Calculated properties

Formula, Case, Method, Remark, Result
an isolated pair of neutral Zn and Y atoms, "lowest electronic state found, relative to the separate atoms", scalar-relativistic r²SCAN, not checked against measurements, interatomic potential at 0.25 Å 11822.9 eV; interatomic potential at 0.3 Å 7594.6 eV; interatomic potential at 0.35 Å 5088.6 eV; interatomic potential at 0.4 Å 3552.8 eV; interatomic potential at 0.45 Å 2531.1 eV; interatomic potential at 0.5 Å 1851.6 eV
an isolated pair of neutral Zn and Cs atoms, "lowest electronic state found, relative to the separate atoms", scalar-relativistic ωB97M-V, not checked against measurements, interatomic potential at 1.3 Å 53.08 eV; interatomic potential at 1.4 Å 36.93 eV; interatomic potential at 1.5 Å 26.06 eV; interatomic potential at 1.6 Å 18.64 eV; interatomic potential at 1.8 Å 10.01 eV; interatomic potential at 2 Å 5.717 eV
an isolated pair of neutral Li and Zr atoms, "lowest electronic state found, relative to the separate atoms", scalar-relativistic CCSD(T), not checked against measurements, interatomic potential at 0.35 Å 768.7 eV; interatomic potential at 0.4 Å 554.7 eV; interatomic potential at 0.45 Å 405.3 eV; interatomic potential at 0.5 Å 301.1 eV; interatomic potential at 0.6 Å 175.4 eV; interatomic potential at 0.7 Å 109.1 eV
an isolated pair of neutral Ar and Ti atoms, "lowest electronic state found, relative to the separate atoms", scalar-relativistic Hartree-Fock, not checked against measurements, interatomic potential at 0.2 Å 7693.1 eV; interatomic potential at 0.25 Å 4947.5 eV; interatomic potential at 0.3 Å 3262.5 eV; interatomic potential at 0.35 Å 2232.9 eV; interatomic potential at 0.4 Å 1588.1 eV; interatomic potential at 0.45 Å 1159.2 eV
isolated Ge⁰–Br⁰ atom pair, "lowest electronic state found, relative to the separate atoms", scalar-relativistic Hartree-Fock, not checked against measurements, interatomic potential at 1.2 Å 55.35 eV; interatomic potential at 1.3 Å 36.29 eV; interatomic potential at 1.4 Å 23.29 eV; interatomic potential at 1.5 Å 14.41 eV; interatomic potential at 1.6 Å 8.380 eV; interatomic potential at 1.8 Å 1.656 eV
an isolated pair of neutral Co and Zn atoms, "lowest electronic state found, relative to the separate atoms", scalar-relativistic r²SCAN, not checked against measurements; r2SCAN's free Co atom has a configuration that isn't the lowest in CCSD(T), interatomic potential at 0.9 Å 144.1 eV; interatomic potential at 1 Å 87.86 eV; interatomic potential at 1.1 Å 54.37 eV; interatomic potential at 1.2 Å 34.22 eV; interatomic potential at 1.3 Å 21.68 eV; interatomic potential at 1.4 Å 13.64 eV
isolated C⁰–Ni⁰ atom pair, "lowest electronic state found, relative to the separate atoms", scalar-relativistic Hartree-Fock, not checked against measurements, interatomic potential at 0.8 Å 54.35 eV; interatomic potential at 0.9 Å 32.06 eV; interatomic potential at 1 Å 19.78 eV; interatomic potential at 1.1 Å 12.72 eV; interatomic potential at 1.2 Å 8.561 eV; interatomic potential at 1.3 Å 5.620 eV
isolated Ar⁰–Hg⁰ atom pair, "lowest electronic state found, relative to the separate atoms", scalar-relativistic MP2, not checked against measurements, interatomic potential at 1 Å 162.8 eV; interatomic potential at 1.1 Å 107.7 eV; interatomic potential at 1.2 Å 72.76 eV; interatomic potential at 1.3 Å 49.78 eV; interatomic potential at 1.4 Å 34.38 eV; interatomic potential at 1.5 Å 23.96 eV